Computed values

| Compound | Functional | Shortest adatom–Ni bond length at the global-minimum site [angstrom] | Height h at the preferred adsorption site, above the top atom of the clean surface [angstrom] | Bader charge in the ground-state adsorption site [e] | Magnitude of the Hirshfeld atomic spin population N↑ − N↓ of the adatom at the minimum-energy site [Bohr magnetons] |
|---|---|---|---|---|---|
| Ti adatom on Ni(100) | RPBE | 2.31 | 1.48 | 1.05 | 0.46 |